Simulation summary

Formula, System, Method, Remark, Result
"free-standing Hf0.5Zr0.5O2 slab (parent phase: monoclinic P21/c, orientation: (010), cation layers: 6)", "Hf and Zr on alternating planes, each surface covered with 2 H2O per 27 Å² cell", HSE06 on r2SCAN+rVV10 geometries, not checked against measurements; sensitive to the arrangement of H; the k-mesh can miss a band edge, "electron affinity (from the bulk band edge, mean of both faces) 1.38 eV"
self-supporting (001)-cut sheet of tetragonal anatase (I41/amd) TiO2 made up of 6 layers of cations, "2 by 2 cell, each surface having taken up 6 H2O for every 57 Å²", one-shot HSE06 on r2SCAN+rVV10 orbitals and geometries, not checked against measurements; some molecules are loosely bound and turn easily; sensitive to the arrangement of H; one-shot gaps come out too wide in this compound; the k-mesh can miss a band edge, "electron affinity (from the bulk band edge, face with the higher vacuum level) 2.97 eV; electron affinity (from the bulk band edge, face with the lower vacuum level) 2.90 eV"
unsupported (001) nanosheet comprising 6 cationic layers of t-HfO2 (P42/nmc), "indexing cell 3.6 Å × 3.6 Å × 5.2 Å, NH3 uptake of 2 per 25 Å² per side", HSE06 on r2SCAN+rVV10 geometries, not checked against measurements; the lowest empty level may be a vacuum state; it may have no barrier to the lower form; sensitive to the arrangement of H; only metastable; the k-mesh can miss a band edge, electron affinity (mean of both faces) 0.64 eV; calculated band gap (counting any surface states) 4.35 eV
unsupported (-201) thin film of β-phase (C2/m) Ga2O3 with a thickness of 6 cation layers, "indexed on a 12.2 × 3.0 × 5.8 Å cell, 2×1 cell, with 1 × (O replaced by 2 F) on each face per 45 Å² cell", r2SCAN+rVV10, not checked against measurements; the k-mesh can miss a band edge, "electron affinity (from the bulk band edge, mean of both faces) 6.62 eV"
unsupported 6-cation-layer (100) slab cleaved from ferroelectric o-ZrO2 (Pca21), "polar axis ∥ c, double-sided H2O adsorption at 2 per 26 Å² per face", HSE06 on r2SCAN+rVV10 geometries, not checked against measurements; sensitive to the arrangement of H; the k-mesh can miss a band edge, "electron affinity (from the bulk band edge, mean of both faces) 1.52 eV"
"a free-standing (0001) film of 8 cation layers cut from α (corundum, R-3c) Al2O3", "indexed on a 4.8 × 4.8 × 13.0 Å cell, bare", r2SCAN+rVV10, not checked against measurements; the k-mesh can miss a band edge, "electron affinity (from the bulk band edge, mean of both faces) -0.41 eV"